DFT results

At the the Bethe-Salpeter equation for an X-ray absorption spectrum (on r²SCAN's bands) level, Li₃(O₂)F [R3̄c] shows an O K-edge XANES first-peak cross section (BSE) of 5.75 Mb.
At the the Bethe-Salpeter equation for an X-ray absorption spectrum (on r²SCAN's bands) level, Bi2OI4 [P-1] (element: O) shows an O K-edge XANES first-peak cross section (BSE) of 2.82 Mb.
At the the Bethe-Salpeter equation for an X-ray absorption spectrum (on r²SCAN's bands) level, CsNaY₃(O₂)F₉ [Amm2] shows an O K-edge XANES first-peak cross section (BSE) of 5.80 Mb.
At the the Bethe-Salpeter equation for an X-ray absorption spectrum (on r²SCAN's bands) level, Ca₄(O₂)F₆ [C2/m] shows an O K-edge XANES first-peak cross section (BSE) of 5.44 Mb.